First-principles data

## LaCu3Ge in Cmcm
r2SCAN results
plasma frequency: 3.59 eV
rms Fermi velocity: 4.64 ×10⁵ m/s
resistivity times mean free path: 19.0 ×10⁻¹⁶ Ω m²
lowest plasma frequency: 3.24 eV
highest plasma frequency: 3.79 eV
resistivity times mean free path along best axis: 17.1 ×10⁻¹⁶ Ω m²

## Li2HfTiPt2Ga2 in P-4m2
HSE06 results
computed band gap: 1.7 eV

## CuMoSbO6 in P42nm
r2SCAN+U shifted to the HSE06 gap results
refractive index at 589 nm (across c): 2.84
refractive index at 589 nm (along c): 2.63

## Sc5Pd4Al in P4/mmm
r2SCAN results
remark: metallic, and in good metals electrons carry most of the heat
bulk over shear modulus: 2.58
longitudinal sound speed: 5.18 km/s
transverse sound speed: 2.62 km/s
mean sound speed: 2.94 km/s
Debye temperature: 332 K
minimum lattice thermal conductivity: 0.84 W/(m K)

## LaCo2Al9 in I41/amd
r2SCAN results
nearest neighbours (Co–Al): 2.51 Å
nearest neighbours (Al–Al): 2.59 Å
nearest neighbours (La–Al): 3.30 Å

## SrNi2Bi2 in P21/m
r2SCAN results
states at the Fermi level: 0.56 per eV per atom

## ScMg2Ga in P4/mmm
r2SCAN results
electrons per atom (filled shells, Sc 3d): 2.1
band centre from the Fermi level (filled shells, Sc 3d): -1.22 eV
electrons per atom (filled shells, Ga 4s): 1.5
band centre from the Fermi level (filled shells, Ga 4s): -6.08 eV
electrons per atom (filled shells, Ga 4p): 3.2
band centre from the Fermi level (filled shells, Ga 4p): -2.03 eV

## TaWMn4 in F-43m
r2SCAN results
nearest neighbours (Mn–Mn): 2.41 Å
nearest neighbours (Ta–Mn): 2.83 Å
nearest neighbours (W–Mn): 2.83 Å